Simulation summary

| Formula | System | Theory | Bader charge on W in the ground state [e] | W Bader charge (core-hole state, incl. hole charge) [e] | Highest minus lowest initial-state W 4f7/2 core-level shift (CLS) among like atoms [eV] |
|---|---|---|---|---|---|
| pristine W(110) | surface W atom (bonded to 10 W, and to N of the adsorbate; 0.1 Å above the adsorbate-free surface's top heavy atom; one of 2 alike) beside intact adsorbed imidazole, adsorption density 0.88 nm⁻² | r²SCAN on r²SCAN+rVV10 geometries | 0.31 | -0.26 | 0.06 |